| Formula | System | Functional | Remark | Thermodynamic energy threshold E_thr at 0 K [eV] |
|---|---|---|---|---|
| reaction SiFCl₂I(g) + e⁻ → SiFCl₂⁻(g) + I(g) | - | B2GP-PLYP-D3(BJ)//ωB97X-D3(BJ) | not checked against measurements | 0.45 |
| formation of the loosely bound complex CHF₂CFCH₂F⁻ and a free F atom by DEA to CHF₂CF₂CH₂F in the gas phase | parent molecule: 1,1,2,2,3-pentafluoropropane | PBE0-D3(BJ)//ωB97X-D3(BJ) | not checked against measurements | 2.40 |
| gas-phase dissociative ionization e⁻ + SnCl3(NHMe) → SnCl2(NHMe)⁺ + Cl + 2 e⁻ | - | r2SCAN-D4//ωB97X-D3(BJ) | not checked against measurements | 11.41 |
| gas-phase dissociative electron attachment e⁻ + Si(NH2)(NMe2) → Si(NH2)⁻ + NMe2 | - | r2SCAN-D4//ωB97X-D3(BJ) | not checked against measurements; a ground state's spin is unsure | 3.31 |
| electron-impact cracking of PH₂F gas to PHF⁺ + H + 2e⁻ | - | r2SCAN-D4//ωB97X-D3(BJ) | not checked against measurements | 12.79 |
| the gas-phase ion-pair formation e⁻ + Te(SMe)2 → Te(SMe)⁺ + SMe⁻ + e⁻ | - | B2GP-PLYP-D3(BJ)//ωB97X-D3(BJ) | not checked against measurements; a ground state's spin is unsure | 8.51 |
| gas-phase dissociative ionization e⁻ + (SiMe2OMe)2O → CH3Si(O)(CH3)OCH3⁺ (rearranged) + SiMe2(OMe) + 2 e⁻ | parent molecule: 1,3-dimethoxytetramethyldisiloxane | r2SCAN-D4//ωB97X-D3(BJ) | not checked against measurements | 11.89 |
| gas-phase dissociative electron attachment e⁻ + Mo(NMe2)3 → Mo(NMe2)2⁻ + NMe2 | - | ωB97M-V//ωB97X-D3(BJ) | not checked against measurements | 2.55 |